Calculated properties

Q: What does r²SCAN-D4/SMD//B3LYP-D4 give for Si–O scission (cluster: Si(CH3)(OH)2-OSi(OH)3, model for: low-k SiCOH, etchant: aq. HF with H3O⁺) (1 M pre-complexed etchant, +3 explicit H2O, associative route) (remark: this method missed its lab check; in ωB97M-V/SMD it lies below a neighboring minimum, so is no barrier from that side)?
A: The ΔG(separated reactants → H-transfer TS3) at 25 °C is 38.5 kJ/mol.

Q: What does RPBE//rev-vdW-DF2 give for an adlayer of atomic Cl on Al-terminated Al3Ta(110) (1.4 nm² cell) (remark: not checked against measurements; the surface itself rearranges; may be far too high, as forms that rebuild the surface were set aside)?
A: The mean energy of formation per adsorbate from Cl2(g) at 12.9 per nm² is -1.26 eV.

Q: What does ωB97M-V//PBE0-D3(BJ) give for the gas-phase reaction SiMe2(NMe2)2 + NH3 → SiMe(NH2)(NMe2)2 + CH4?
A: The heat of reaction at 298 K (ΔH, negative if exothermic) is -66.4 kJ/mol, the Δ_rG (298 K, 1 bar) is -65 kJ/mol, the Δ_rG (500 K, 1 bar) is -64 kJ/mol and the Δ_rG (700 K, 1 bar) is -63 kJ/mol.

Q: What does r²SCAN+rVV10 give for the etch step *CuI + *I → CuI2(g) (the Cu is an adatom, and takes I from the terrace) on Cu(100) with a terrace I coverage of 3.9 nm⁻² (1.01 nm² supercell) (remark: not checked against measurements; the open-shell product is less sure)?
A: The reaction energy to the separated products is 3.86 eV, the desorption energy (E_des) of the gas-phase product is 3.88 eV and the E_des of the product from its lowest-energy adsorbed state found is 4.23 eV.